Simulation summary

When YMg3Cu2 [P63/mmc] is calculated with r²SCAN, the Re(ε) at 633 nm is -10 and the imaginary part of the dielectric function at 633 nm is 11.

When Mo5B2P [I4/mcm] is calculated with r²SCAN, the Re(ε) at 633 nm is -15 and the imaginary part of the dielectric function at 633 nm is 17.

When Hf2IrSi2 (hafnium iridium silicide) [Immm] is calculated with r²SCAN, the Re(ε) at 633 nm is 0.41 and the imaginary part of the dielectric function at 633 nm is 16.

We ran r²SCAN+rVV10 on intermetallic In2Bi [Fmmm] and found that its Re(ε) at 633 nm is -33 and its imaginary part of the dielectric function at 633 nm is 38.

When ordered Ba0.5Sr0.5Rh2Sn [P-6m2] is calculated with r²SCAN, the Re(ε) at 633 nm is -0.81 and the imaginary part of the dielectric function at 633 nm is 11.

We ran r²SCAN on Ca2MgZn4Si3 (calcium magnesium zinc silicide) [P-4m2] and found that its Re(ε) at 633 nm is 12 and its imaginary part of the dielectric function at 633 nm is 20.

We ran r²SCAN on Pd3GaSb (palladium gallium antimonide) [P2_1/m] and found that its Re(ε) at 633 nm is -6.2 and its imaginary part of the dielectric function at 633 nm is 18.

When intermetallic Pt2Cu3 [C2/m] is calculated with r²SCAN, the Re(ε) at 633 nm is -9.9 and the imaginary part of the dielectric function at 633 nm is 22.